- Rb2TeBr2Cl2I2 [C2/m, monoclinic]: LAK (remark: doubtful: it includes the strain energy of another functional's geometry) energy of mixing from Rb2TeBr4I2 and Rb2TeCl4I2 in the I4/m structure -0.065 meV/atom